Simulation summary

formula  space group  method  result
C18H12O6Si  P-1, triclinic  r2SCAN+rVV10  ⟨V_Bader⟩(H) 6.8 Å^3; ⟨V_Bader⟩(Si) 4.6 Å^3; ⟨V_Bader⟩(C) 10.2 Å^3; ⟨V_Bader⟩(O) 17.1 Å^3
LaAg4Zn8  I4/mmm, tetragonal  r2SCAN  spectral extent of optical hyperbolicity 0.00 eV; average interband dielectric loss factor ε″ over the 800–2500 nm band 52